Within DFT (PBEsol), the band of the N-H stretch of weakly hydrogen-bonded NH bonded to two Si (one mode per cell) at the reacting site before the step N-H* + Hf(NEtMe)4 → N-Hf(NEtMe)3* + HNEtMe on β-Si3N4(0001) with 6.0 NH2/nm² and 6.0 NH/nm² (cell covering 1.5 square nanometres) (remark: not checked against measurements; rough, from few k-points) is found to have an integrated IR absorption intensity per cell, summed over both in-plane polarisations of 450 km/mol.
The band of the scissor of SiH2 bonded to two Si (one mode per cell) at the reacting site after the step Si2H6(g) → Si2H5* + H* (at the two atoms of one dimer (bare Si and bare Si)) on Si(001)-(2×1) slab with the remaining surface sites passivated by hydrogen (cell covering 2.4 square nanometres) was studied in rev-vdW-DF2 (remark: not checked against measurements; the product may have lower forms), where its IIR per cell (E ⊥ surface) equals 11 km/mol.
Within rev-vdW-DF2, the band of the antisymmetric Si-O stretch of O bonded to C and Si (mixed with the skeletal bend at Si bonded to C and three O; one mode per cell) at the reacting site after the step O-H* + Si(nPr)(OMe)3 → O-Si(nPr)(OMe)2* + MeOH on hydroxylated α-cristobalite SiO2(101) (single silanols, 4.9 OH/nm²) (cell covering 1.6 square nanometres) (remark: not checked against measurements; the product may have lower forms) is found to have an IIR per cell (E ⊥ surface) of 0.8 km/mol.
The band of the Si-Si stretch of Si bonded to three C and Si (mixed with the motion of the slab's own bonds; one mode per cell) at the reacting site after the step Si-H* + SiMe3(NMe2) → Si-SiMe3* + HNMe2 on Si0.5Ge0.5(100)-(2×1), with one H on each dimer atom (1.2 nm² cell) was studied in r2SCAN+rVV10 (remark: not checked against measurements; this method's intensities are noisy on Si and Ge, and weak ones by twofold or more; one random arrangement of the alloy; the product may have lower forms), where its IIR per cell (E ⊥ surface) equals 0.1 km/mol.